DFT results

With vdW-DF2, we obtain for a 2D slab of AgCl₃Co a valence band maximum below the vacuum level of 6.6 eV. With r²SCAN, we obtain for OTi₂Zn (Cmcm, No. 63) a lattice parameter a of 2.911 Å, a b of 16.80 Å, a cell length c of 4.083 Å, a ρ of 5.894 g/cm³, a mean nearest-neighbour (NN) spacing of 2.173 Å and a shortest nearest-neighbor distance of 2.042 Å.